Formula	Symmetry	Case	Functional	Remark	Result
3C-SiC	F-43m	interstitial N, in the lowest form on its migration path	hybrid DFT (HSE06)	not checked against measurements	relaxation volume at charge +1, Fermi level at the top of the valence band 10.4 Å^3; relaxation volume of the defect with charge +1, electron chemical potential at the CBM 10.0 Å^3
one W atom on free-standing graphene with a four-atom hole (one C and its three neighbours) whose 6 rim atoms each carry one H	-	-	rev-vdW-DF2 on r²SCAN+rVV10 geometries	the same calculation in r2SCAN+rVV10 missed its lab check; a lower state that displaces an atom of the sheet isn't counted	binding energy at the most stable site, relative to the free atom (positive = bound) 2.83 eV; ΔE_min (ref. adatom on pristine sheet) -2.15 eV
amorphous InGaZnO4 of low density (4.75 g/cm³)	-	In atom (bonded to 5 O; to 6 O without the defect; 2.14 Å from the defect) at an O vacancy (charge 0; the missing O was bonded to 1 In, 2 Ga and 1 Zn; nearest metals Ga at 1.6 Å, In at 2.1 Å, Ga at 2.2 Å, Zn at 2.5 Å and Ga at 2.9 Å)	HSE06 on r²SCAN geometries	such values missed their lab check, which had only other elements; a learned potential made the glass	nuclear quadrupole interaction constant C_Q(¹¹⁵In) -180 MHz
polar orthorhombic (Pca2_1) Hf0.5Zr0.5O2, V on 12.5% of cation sites, compensating cation vacancies on 3.12% of cation sites	-	stress-free, one quasi-random Zr14Hf13V4O64 cell, uniform polarization reversal with oxygen crossing the cation planes, through Pbcm	HSE06 on r²SCAN+rVV10 geometries	-	calculated band gap E_g (at the transition state) 2.97 eV
the gas-phase dissociative ionization e⁻ + SiFI → SiI⁺ + F + 2 e⁻	-	-	CCSD(T)//ωB97X-D3(BJ)	not checked against measurements	thermochemical threshold E_th(0 K) 13.30 eV
the reaction CCHCHCCCH2CH2CO* → CCH2CH2CO* + CCHCHC* on Ru(0001)	-	-	harmonic transition-state theory on optB88-vdW//rev-vdW-DF2	the same calculation in rev-vdW-DF2 missed its lab check on barriers	log10 of the forward rate constant in s⁻¹ at 200 °C 7.2; log10 of the forward rate constant in s⁻¹ at 300 °C 8.2; log10 of the forward rate constant in s⁻¹ at 400 °C 8.9; base-10 logarithm of the per-site reverse rate constant in s⁻¹ at 300 °C and unit coverages 1.8
Hf(OtBu)4 adsorbed on Mo(110), with half a layer of O in threefold hollows (2×1)	-	coverage 0.55 per nm², intact	rev-vdW-DF2	not checked against measurements; at best metastable, as a reacted form is lower in r2SCAN+rVV10	binding energy to the surface (negative if bound) -1.10 eV
silanol-terminated SiO2 (α-cristobalite, (101) face) with 4.9 single ≡Si–OH sites per nm²	-	intact adsorbed LaCp3, coverage 0.61 per nm²	r²SCAN on r²SCAN+rVV10 geometries	-	change in vacuum level on adsorption (after minus before) 0.01 eV
amorphous Si3N4 with 4.3 NH2 and 4.3 NH per nm²	-	bis(tert-butylimido)bis(dimethylamido)molybdenum adsorbed on a full inhibitor layer of butanal (bound by butanal → C4H8O*; 0.9 per nm²), 1.16 nm² cell, gas at 10 Pa	transition-state theory on optB88-vdW//r²SCAN+rVV10	not checked against measurements; crowded by its periodic images; one patch of a glass that a learned potential made; the slab has a lower form; with estimated vibrations	log10 θ_mol,eq (fractional, non-reactive) at 250 °C -1.2
otherwise H-passivated Si(001)-2×1 surface with rebonded SB steps	-	reaction Ge2H6(g) → GeH3* + GeH3* (dissociative adsorption) at two neighbouring rebonded atoms at a step's foot (bare Si and bare Si), 4.73 nm² cell	transition-state theory on rev-vdW-DF2//r²SCAN+rVV10	r2SCAN+rVV10 missed its lab check on barriers	log k (base 10, s⁻¹) referenced to the adsorbed state, T = 800 °C 10.5; log k (base 10, s⁻¹) referenced to the adsorbed state, T = 1000 °C 10.8
gaseous Cu(acac)(NH3)	-	name: (acetylacetonato)(ammine)copper	ωB97X-D3(BJ)	-	length of the shortest bond between central Cu and ligand O 1.890 Å; longest Cu(center)–O(ligand) distance 2.142 Å; distance between the copper and nitrogen atoms 1.975 Å; min ∠N-Cu-O 93 degrees; maximum bond angle θ(N-Cu-O) 170 degrees; ∠O–Cu–O 97 degrees
clean Ru(0001) surface versus an a-HfO2 surface with 6.7 OH groups per nm²	-	initial uptake of (cyclopentadienyl)tris(dimethylamido)hafnium after the inhibitor butylphosphonic acid (100 Pa; a layer with a one-molecule gap in each cell wherever it stays), precursor at 10 Pa	transition-state theory on optB88-vdW//r²SCAN+rVV10 (no better than guessing on published processes)	r2SCAN+rVV10 missed its lab check on sticking probabilities; first steps on ideal surfaces, not a film's selectivity; one patch of a glass that a learned potential made; this approach missed its lab check on selectivity; uptake on HfO2 is rough; uptake on Ru(0001) is rough	log10 of the uptake rate ratio of Ru(0001) to HfO2 at 150 °C -25.7; log10 of the uptake rate ratio of Ru(0001) to HfO2 at 250 °C -22.7
Lu3Pd2Ga9	Immm	r2SCAN structure, axes a < b < c	r²SCAN + Boltzmann transport with a constant mean free path	not checked against measurements	three-axis-averaged transverse orbital Δρ/ρ(0) at Bℓ = 100 T nm (ℓ the mean free path) 3.6 %; three-axis-averaged transverse orbital Δρ/ρ(0) at Bℓ = 1000 T nm (ℓ the mean free path) 82 %; ordinary (orbital) longitudinal magnetoresistance averaged over three axes at a field–mean-free-path product of 100 T nm 1.4 %; ordinary (orbital) longitudinal magnetoresistance averaged over three axes at a field–mean-free-path product of 1000 T nm 19 %
hydroxylated α-Al2O3(0001), with 15.3 bridging OH per nm²	-	band of the symmetric C-H stretch of CH3 bonded to Si (3 modes per cell) at the reacting site after the step O-H* + SiMe3(NMe2) → O-SiMe3* + HNMe2, 1.4 nm² cell	DFT (PBEsol)	not checked against measurements; the product may have lower forms; rough, from few k-points	absolute IR intensity A per cell (E ∥ surface, both directions summed) 36 km/mol
Rh	No. 225	freestanding (100) thin film (t = 0.76 nm), 4 atomic layers, with 6.9 N atoms/nm² adsorbed in an ordered layer on the top face, 300 K, current along [001]	PBEsol on rescaled r²SCAN geometries	not checked against measurements; for the clean film: functionals differ widely on its moments	ballistic conductance ratio G/G_clean (same crystallographic direction) 0.563
amorphous Si2N2O	-	reaction Si-O + H2O → Si-OH + H-O of one molecule with one Si-O bond, at one 1.61 Å bond picked as typical, with the attacked Si bonded to 3 O and 1 N, and the leaving O to 2 Si at an angle of 122° to the bond	r²SCAN on r²SCAN+rVV10 geometries	not checked against measurements; a learned potential made the glass	initial-state energy (molecule next to the bond) referenced to the free gas and the bare glass 0.05 eV
bare Cu(111)	-	bis(ethylcyclopentadienyl)ruthenium adsorbed, 0.88 nm² cell	RPBE//r²SCAN+rVV10	not checked against measurements	non-dissociative adsorption energy (negative if bound) 0.53 eV
the aqueous equilibrium [Al(H2O)6]³⁺ + C6H5O⁻ ⇌ [Al(C6H5O)(H2O)5]²⁺ + H2O	-	ligand, in any protonation state: phenolate	r²SCAN-D4/SMD//B3LYP-D4 with 12 explicit outer waters	the same calculation in ωB97M-V/SMD missed its lab check; the method's mean absolute error on like measurements is 1.9 log units	log₁₀ K_bind (25 °C) 2.5
one gallium atom on an unsupported 1T-phase ZrS2 monolayer with one sulfur vacancy on the upper side	-	-	HSE06+rVV10 on r²SCAN+rVV10 geometries	the same calculation in r2SCAN+rVV10 missed its lab check; a site away from the opening is lower	binding energy at the most stable site, relative to the free atom (positive = bound) 2.41 eV; ΔE_min (ref. adatom on pristine sheet) 0.01 eV
dissociative electron capture by gaseous AsOCl to give AsCl + O⁻	-	-	r²SCAN-D4//ωB97X-D3(BJ)	not checked against measurements	thermochemical threshold E_th(0 K) 3.72 eV
C	No. 227	in tension along [210], other stresses relaxed	RPBE	-	true axial stress σ_t under 15% tensile strain 105.2 GPa; true axial stress σ_t under 17.5% tensile strain 112.4 GPa
Pca2_1 ZrO2 (111) slab in vacuum (6 cation layers)	-	polar axis c, 1×2 cell, with 2 × (OH⁻ added on the positive face and H⁺ added on the negative face) per 92 Å² cell	r²SCAN+rVV10	not checked against measurements	cation interlayer distance d_1,2, counted from the positive polar face 2.956 Å; cation interlayer distance d_2,3, counted from the positive polar face 2.961 Å; cation interlayer distance d_3,4, counted from the positive polar face 2.964 Å; cation interlayer distance d_4,5, counted from the positive polar face 2.971 Å; cation interlayer distance d_5,6, counted from the positive polar face 2.954 Å
W-substituted InGaZnO4 (R3m, 11.1% of the In sublattice, 1.4×10²¹ cm⁻³)	-	crystal with Ga and Zn in separate layers, periodic array of neutral dopants, at the undoped r2SCAN lattice, site symmetry m, no spin-orbit coupling	HSE06 on r²SCAN geometries	this method missed its lab check; dopant states pin the Fermi level, so the carrier count is an estimate	rigid-band optical mass m*_opt along c of the undoped crystal at matched electron density 0.312 m_e; conductivity effective mass perpendicular to c (pristine host, rigid-band model, same electron density) 0.308 m_e
Ti_4 cluster on monolayer WS2	-	unreacted with the surface	HSE06+D3(BJ)//r²SCAN+rVV10	the same calculation in r2SCAN+rVV10 missed its lab check	energy of the heaped or upright form less the flat-lying form 0.28 eV
AlN(0001) surface (3/4 ML NH2 + 1/4 ML NH3 atop Al) bearing N-MoOCl3* formed from N-H* and MoOCl4 with release of HCl	-	reaction MoOCl3* + H2 → MoHOCl2* + HCl, 1.00 nm² cell, gas at 10 Pa	transition-state theory on r²SCAN+rVV10	not checked against measurements; the polar slab has an unscreened field; the precursor's own reaction is doubtful; the reference surface relaxed to a lower form	Arrhenius parameter E_a for the rate constant from the adsorbed state at 250 °C 0.89 eV; log10 of the prefactor of the reaction from the adsorbed state in s⁻¹ at 250 °C 10.1; log10 of the rate constant from the adsorbed state in s⁻¹ at 250 °C 1.5; log10 of the reverse rate constant in s⁻¹ at 250 °C 11.9; Arrhenius desorption energy E_des of the gaseous product, T = 250 °C 0.54 eV; log10 of the pre-exponential factor for product desorption in s⁻¹ at 250 °C 15.3
ZnO	-	Li-F pair (Li_Zn–F_O), in its lowest form at each charge	hybrid DFT (HSE06)	not checked against measurements	formation energy relative to the unstrained crystal at -1.5% hydrostatic volume strain, defect charge 0 1 meV; formation energy relative to the unstrained crystal at +1.5% hydrostatic volume strain, defect charge 0 -10 meV; formation enthalpy change of the defect in charge state 0 with -2% equibiaxial strain in the (001) plane 4 meV; formation enthalpy change of the defect in charge state 0 with +2% equibiaxial strain in the (001) plane -48 meV; formation energy at -1% strain under [100] uniaxial stress relative to the unstrained crystal, charge state 0, energetically most favourable orientation -2 meV; formation energy at +1% strain under [100] uniaxial stress relative to the unstrained crystal, charge state 0, energetically most favourable orientation -7 meV
amorphous In-Ga-O with In:Ga = 3:1	-	O atom (neighbours In at 2.11 Å (which has 5 O), In at 2.11 Å (6 O), In at 2.22 Å (6 O)), defect-free, quenched sample 4, 1 eV broadening, energy scale calibrated to ZnO's measured peak	r²SCAN with a full core hole	such values missed their lab check; a learned potential made the glass	O K-edge XANES onset energy at σ = 0.25 Mb 531.28 eV; center of gravity of the O K-edge absorption from 528 to 548 eV 537.70 eV; energy of the 1st of 2 peaks in the oxygen K-edge X-ray absorption spectrum 533.3 eV; O K-edge absorption peak energy (2nd of 2 peaks) 538.8 eV
clean W(110) surface	-	reaction HfCp2Cl2 → C10H9Cl2Hf* + H* (by C-H scission; HfCp2Cl2 = dichlorobis(cyclopentadienyl)hafnium) at a full inhibitor layer of butanethiol (bound by BuSH → C4H9* + S* + ½ H2; 2.7 per nm²), 1.48 nm² cell, gas at 10 Pa	transition-state theory on optB88-vdW//r²SCAN+rVV10	not checked against measurements; assumes that the H is carried off; the inhibitors move aside, over an unknown barrier; with estimated vibrations	lg(r_net / s⁻¹) per site, competing pathways excluded, T = 150 °C -9.1; lg(r_net / s⁻¹) per site, competing pathways excluded, T = 250 °C -7.8; lg(r_net / s⁻¹) per site, competing pathways excluded, T = 350 °C -6.8
wurtzite GaN with Y on 33.3% of the cation sites	-	(0001) film at +1% biaxial strain, one quasi-random Ga32Y16N48 cell, lowest unconstrained path found for polarization reversal in 48 formula units	DFT (r2SCAN)	not checked against measurements	ferroelectric switching barrier 48.9 meV per formula unit
clean monoclinic HfO2(001)	-	ordered monolayer of the thiol C2H6S (R-SH → RS* + H*, R = ethyl, H* on a surface anion)	BEEF-vdW on rev-vdW-DF2 geometries	not checked against measurements; a small difference, which magnifies errors	differential reaction energy per molecule from 2.53 to 3.79 molecules/nm² (negative = favorable) -0.5 eV
the reaction SiH3OC(CH3)(CHC(CH3)(O))* → SiH2OC(CH3)(CHC(CH3)(O))* + H* on Si-terminated IrSi(011) (axes b < a < c)	-	-	optB88-vdW//rev-vdW-DF2	the same calculation in rev-vdW-DF2 missed its lab check; a lower, chelated state may have been missed; the saddle has no imaginary mode on a rigid slab; it probably has a faster way to split; the saddle is mainly another motion than the bond's breaking	energy barrier for the surface reaction from the adsorbed initial state 0.02 eV
the gas-phase reaction Al(EtCp)I2 → AlHI2 + cyclo[C(CHCH3)CHCHCHCH]	-	-	transition-state theory on PBE0-D3(BJ) with Lindemann falloff	the same calculation in ωB97M-V missed its lab check on main-group rates; the saddle lies below the separated products; a bond opens before this saddle, over an unknown barrier	log10(k_max / s⁻¹) at 300 °C in 100 Pa N2, with k_max an upper bound on the rate constant -3.7